Simulation summary

formula	space group	system	method	remark	result
MnFeCoNi2	Pm	superlattice with a 1 + 1 repeat	DFT-LDA	doubtful: it includes the strain energy of another functional's geometry	E_form 0.18 eV per atom
TaSnS2	P63/mmc	-	RPBE	-	density of electronic states g(E) within roughly 0.4 eV on either side of the Fermi level 0.291 states/eV per atom
GaAlBiSb	P3m1	3 + 3 superlattice	PET-OMat-S (machine-learned potential)	-	E_form -0.02 eV per atom
MnCuCdIn	P4mm	-	GGA-PBEsol	-	density of electronic states g(E) within roughly 0.4 eV on either side of the Fermi level 0.502 states/eV per atom; spin polarisation of the electronic states near the Fermi level -34.57 %; largest local spin magnetic moment μ_spin 3.272 μB
InAl3P4	Amm2	-	PBE0	-	calculated band gap 2.83 eV
Fe2MnNiB4	Pm	1 + 1 superlattice	SevenNet-0 (machine-learned potential)	-	mean atomic volume 8.1 Å3/atom
TiWAl2Co2	Imm2	superlattice with a 1 + 1 repeat	MACE-MPA-0 (machine-learned potential)	-	mean atomic volume 13.3 Å3/atom
GaScAs2	R3m	-	GGA-PBE	-	ρ 4.156 g/cm^3; mean NN distance 2.543 Å; a-axis lattice constant 4.154 Å; length of lattice vector c 21.21 Å; average nearest-neighbor distance around Sc (CN = 4) 2.631 Å
Zn4TeSeS2	P-4m2	superlattice with a 3 + 3 repeat	GGA-PBE	-	m_e* 0.12 m₀
Sc2TaNbO8	Cmmm	superlattice with a 1 + 1 repeat	MACE-MPA-0 (machine-learned potential)	-	E_form -3.23 eV per atom
Zn4TeSSe2	P3m1	superlattice with a 2 + 2 repeat	PBE+D3	-	mean atomic volume 23.5 Å3/atom
Bi2S3	-	isolated sheet, bilayer, parallel stacking, S over S	PET-MAD-S 1.6+D3(BJ) (machine-learned potential)	-	interlayer binding energy of the bilayer 0.156 J/m2
HfTi	P-6m2	3 + 3 superlattice	GGA-PBEsol	-	density of electronic states g(E) within roughly 0.4 eV on either side of the Fermi level 1.106 states/eV per atom; polarization-averaged intraband plasma energy 3.401 eV; bare in-plane plasma frequency ω_p,ab 3.652 eV; Drude plasma frequency for light polarized along c 2.832 eV; product of resistivity and electron mean free path, averaged over directions 16.07 10⁻¹⁶ Ω m²; basal-plane ρλ 14.49 10⁻¹⁶ Ω m²
NiBr2	-	sheet, two layers, parallel, Br over Ni	PBE+D3(BJ)	-	a-axis lattice constant 3.639 Å; mean NN distance 2.530 Å; thickness between the outermost atoms 8.900 Å; distance between the centres of the two layers 6.075 Å
SnPbSTe	Pm	2 + 2 superlattice	GGA-PBE	-	mean atomic volume 32.3 Å3/atom
Ga2SbBi	R3m	-	GGA-PBEsol	-	density of electronic states g(E) within roughly 0.4 eV on either side of the Fermi level 0.078 states/eV per atom